First-principles data

Formula  Symmetry  Case  Method  Remark  Result
Cu2O (dicopper oxide)  Pn-3m, cubic  nitrogen on the oxygen site  r2SCAN  the spin is unsure; this charge state isn't settled  local moment on the N atom (charge +1, in its PAW sphere) 0.12 μB
ferroelectric orthorhombic zirconium oxide  -  nitrogen on the oxygen site, substitutional site 4a, first coordination shell 3 × Zr and 1 × O, average site-to-neighbour distance 2.23 Å  r2SCAN  -  local moment on the N atom (charge +4, in its PAW sphere) 0.38 μB; local moment on the N atom (charge +2, in its PAW sphere) 0.52 μB; local moment on the N atom (charge 0, in its PAW sphere) 0.54 μB
monoclinic hafnium dioxide  -  nitrogen on the oxygen site, Wyckoff position 4e, coordinated by 3 Hf and 1 O at an average distance of 2.19 Å  r2SCAN  the spin is unsure  local moment on the N atom (charge +2, in its PAW sphere) 0.46 μB; local moment on the N atom (charge 0, in its PAW sphere) 0.52 μB
YAG (Y3Al5O12)  Ia-3d  interstitial N  r2SCAN  the spin is unsure; a lower state may be missing; this charge state isn't settled  local moment on the N atom (charge +2, in its PAW sphere) 0.55 μB; local moment on the N atom (charge 0, in its PAW sphere) 0.43 μB
tetragonal barium titanium oxide  P4mm, tetragonal  nitrogen on the oxygen site, Wyckoff position 2c, coordinated by 2 Ti at an average distance of 1.99 Å  r2SCAN  the perfect host is probably unstable at 0 K; the spin is unsure  local moment on the N atom (charge +2, in its PAW sphere) 0.47 μB; local moment on the N atom (charge 0, in its PAW sphere) 0.54 μB
c-indium sesquioxide  -  nitrogen on the oxygen site  r2SCAN  the spin is unsure; this charge state isn't settled  local moment on the N atom (charge +3, in its PAW sphere) 0.85 μB; local moment on the N atom (charge +2, in its PAW sphere) 0.44 μB; local moment on the N atom (charge 0, in its PAW sphere) 0.52 μB